Computed values

## In2Si2S5O in Cm
PBEsol+D3(BJ) results
calculated band gap: 1.08 eV